{"compound": "Si(111), with one H on each top Si atom, then modified (added HCl: 5.2 per nm²)", "system": "recoil ejection of H from the surface, kick along the outward normal to the H atom, which has 1 H-Si bond to the surface and lies 2.27 Å below the highest atom, 1.15 nm² cell at 0 K, one trajectory after a recoil of 4.203 eV", "method": "r2SCAN molecular dynamics", "vertical rise Δz of H at 1.94 fs [Å]": 0.54, "vertical rise Δz of H at 4.11 fs [Å]": 1.06, "vertical rise Δz of H at 6.85 fs [Å]": 1.56, "vertical rise Δz of H at 11.13 fs [Å]": 2.05, "vertical rise Δz of H at 17.61 fs [Å]": 2.51, "vertical rise Δz of H at 29.04 fs [Å]": 3.02}